Simulation summary

| Formula | Case | Theory | Remark | Ga 1s BE shift (initial state only) vs. mean Ga BE of the defect-free film [eV] | Initial-state ΔBE(Ga 1s) vs. the same atom without the defect [eV] |
|---|---|---|---|---|---|
| amorphous InGaZnO4 of low density (5.53 g/cm³) | Ga atom (bonded to 4 O; 3.63 Å from the defect) at an O vacancy (charge 0; the missing O was bonded to 1 In, 1 Ga and 2 Zn; nearest metals In at 1.9 Å, Zn at 2.0 Å, Zn at 2.2 Å, Ga at 2.3 Å and Zn at 3.6 Å) | r2SCAN meta-GGA | not checked against measurements; a learned potential made the glass; with the core hole its sign may differ | -0.16 | 0.06 |